According to DFT (r2SCAN), tetragonal CaSc3Pt4 [P4/mmm, tetragonal] has a V_zz at the Pt nucleus of 4.22 ×10²¹ V/m² and an asymmetry parameter of the electric field gradient at Pt of 0.58. According to r²SCAN+rVV10, rhombohedral PtRhTe2 [R3m, rhombohedral] has a V_zz at the Pt nucleus of 4.18 ×10²¹ V/m² and an asymmetry parameter of the electric field gradient at Pt of 0.00. At the DFT (r2SCAN) level, tetragonal BaPtSn2Ge [I4mm, tetragonal] shows a V_zz at the Pt nucleus of -7.68 ×10²¹ V/m² and an asymmetry parameter of the electric field gradient at Pt of 0.00. At the DFT (r2SCAN) level, tetragonal Ti2IrPdCu2Al2 [P-4m2, tetragonal] shows a V_zz at the Ir nucleus of 2.22 ×10²¹ V/m² and an asymmetry parameter of the electric field gradient at Ir of 0.00. At the DFT (r2SCAN) level, orthorhombic Y11Pt4Zn9 [Cmmm, orthorhombic] shows a V_zz at the Pt nucleus of 25.3 ×10²¹ V/m² and an asymmetry parameter of the electric field gradient at Pt of 0.24. According to DFT (r2SCAN), orthorhombic BaPtCuIn5 [Imm2, orthorhombic] has a V_zz at the Pt nucleus of -0.63 ×10²¹ V/m² and an asymmetry parameter of the electric field gradient at Pt of 0.85. According to DFT (r2SCAN), tetragonal Cu5AuGe2 [I4/mmm, tetragonal] has a V_zz at the Au nucleus of -11.2 ×10²¹ V/m², an asymmetry parameter of the electric field gradient at Au of 0.00, a modulus of the gold nuclear quadrupole coupling e²Qq/h of 148 MHz and a highest ν_NQR(Au) of 73.8 MHz. According to DFT (r2SCAN), orthorhombic NdIr2B2 [Fddd, orthorhombic] has a V_zz at the Ir nucleus of 21.8 ×10²¹ V/m², an asymmetry parameter of the electric field gradient at Ir of 0.47, a modulus of the iridium nuclear quadrupole coupling e²Qq/h of 430 MHz and a highest ν_NQR(Ir) of 223 MHz. According to r²SCAN+rVV10, BaScAu2Sb2 [P-3m1] has a V_zz at the Au nucleus of 23.4 ×10²¹ V/m², an asymmetry parameter of the electric field gradient at Au of 0.00, a modulus of the gold nuclear quadrupole coupling e²Qq/h of 309 MHz and a highest ν_NQR(Au) of 154 MHz. At the DFT (r2SCAN) level, tetragonal SrFeIrAs2 [I-4m2, tetragonal] shows a V_zz at the Ir nucleus of 9.11 ×10²¹ V/m², an asymmetry parameter of the electric field gradient at Ir of 0.11, a modulus of the iridium nuclear quadrupole coupling e²Qq/h of 180 MHz and a highest ν_NQR(Ir) of 90.1 MHz. According to DFT (r2SCAN), orthorhombic Pt2AuIn [Pmmm, orthorhombic] has a V_zz at the Pt nucleus of 9.87 ×10²¹ V/m², an asymmetry parameter of the electric field gradient at Pt of 0.70, a V_zz at the Au nucleus of 8.31 ×10²¹ V/m², an asymmetry parameter of the electric field gradient at Au of 0.62, a modulus of the gold nuclear quadrupole coupling e²Qq/h of 110 MHz and a highest ν_NQR(Au) of 58.3 MHz. According to DFT (r2SCAN), Pd6AuZn [P4/mmm] has a V_zz at the Au nucleus of 0.68 ×10²¹ V/m², an asymmetry parameter of the electric field gradient at Au of 0.00, a modulus of the gold nuclear quadrupole coupling e²Qq/h of 9.00 MHz and a highest ν_NQR(Au) of 4.50 MHz. At the DFT (r2SCAN) level, La13Au2 [P-1] shows a V_zz at the Au nucleus of 7.83 ×10²¹ V/m², an asymmetry parameter of the electric field gradient at Au of 0.43, a modulus of the gold nuclear quadrupole coupling e²Qq/h of 104 MHz and a highest ν_NQR(Au) of 53.3 MHz. According to DFT (r2SCAN), tetragonal CuAu4Zn3 [I4/mmm, tetragonal] has a V_zz at the Au nucleus of 5.16 ×10²¹ V/m² and an asymmetry parameter of the electric field gradient at Au of 0.50. According to DFT (r2SCAN), PtAuSb4 [P21/c] has a V_zz at the Pt nucleus of -4.75 ×10²¹ V/m², an asymmetry parameter of the electric field gradient at Pt of 0.31, a V_zz at the Au nucleus of -1.84 ×10²¹ V/m², an asymmetry parameter of the electric field gradient at Au of 0.80, a modulus of the gold nuclear quadrupole coupling e²Qq/h of 24.3 MHz and a highest ν_NQR(Au) of 13.4 MHz. At the DFT (r2SCAN) level, BaIrCuGa2 [P4/mmm] shows a V_zz at the Ir nucleus of -5.42 ×10²¹ V/m² and an asymmetry parameter of the electric field gradient at Ir of 0.00.